First-principles data

* amorphous InGaZnO4 of low density (5.53 g/cm³), In atom (bonded to 5 O; 3.95 Å from the defect) at interstitial H (charge +1; as a hydroxyl; nearest metals Ga at 2.3 Å, Ga at 2.3 Å, Zn at 2.5 Å, In at 2.9 Å and In at 3.0 Å): HSE06 on r2SCAN geometries (remark: such values missed their lab check, which had only other elements; a learned potential made the glass; includes a lasting rearrangement of the glass) quadrupole coupling C_Q of ¹¹⁵In 144 MHz